Computed values

CaNaSb (F-43m) by r2SCAN => largest squared coupling factor of the thickness-shear mode 0.0 %, maximum effective transverse piezoelectric coefficient e31,f 0.00 C/m2, (e31,f²/ε)_max 0.0 GPa